crystal, space group, method, result
Li4CaLaSbTe2Se, P3m1, r2SCAN+rVV10, average volume per atom 25.8 Å^3/atom
Ba3Lu3H2O6F, C2, r2SCAN, calculated E_g 4.52 eV
As3InMgSn, "Imm2, #44", r2SCAN+rVV10, crystallographic density D_x 4.83 g cm⁻³; E_compound − E_competing phases 43 meV atom⁻¹; crystal binding energy relative to isolated atoms 3.20 eV/atom
Hf3Pt, "Pm-3n, #223", r2SCAN, modulus of elasticity in shear 40 GPa; modulus of elasticity in tension 110 GPa